First-principles data

RPBE run on SiO2 on Si0.5Ge0.5(001) with the in-plane lattice parameter of the Si0.5Ge0.5 fixed to that of Si, Si dangling bond (backed by two Si and one Ge, a model of the Pb1 centre) near the interface, 1.0 Å into the Si0.5Ge0.5 from interface 1, total charge 0, reaction: Si• + H2O → Si-OH + H (remark: one path at one site in one model; the released atom ends up bonded, not free; an end point may not be fully relaxed; the products have a lower arrangement; the end differs between HSE06 and r2SCAN; not checked against measurements) finished: energy of the final state relative to the neutral dangling bond alone and H2O in the gas = 1.08 eV
r2SCAN+rVV10 run on dangling bond on an As atom bonded to three Ga, near the HfO2–GaAs(110) interface, 1.2 Å into the GaAs from interface 2, the lower (110) face of GaAs against HfO2, total charge 0, reaction: As• + H2O → As-OH + H (remark: one path at one site in one model; the released atom ends up bonded, not free; an end point may not be fully relaxed; the end is hardly a minimum; not checked against measurements) finished: energy of the final state relative to the neutral dangling bond alone and H2O in the gas = 1.11 eV